Calculated properties

RPBE on r2SCAN geometries predicts that solute In atoms in TiB2 (P6/mmm) (rich limits set by the pure elements or spontaneous vacancies, ignoring other compounds) (remark: the same calculation in r2SCAN missed its lab check; may not be converged with the cell's size; this route is in doubt) has an activation energy for Ti-vacancy-mediated diffusion at equilibrium under Ti-rich conditions, referenced to the most stable site of 10.11 eV and an equilibrium E_a for Ti-vacancy-assisted diffusion from the ground-state site, B-rich of 7.00 eV.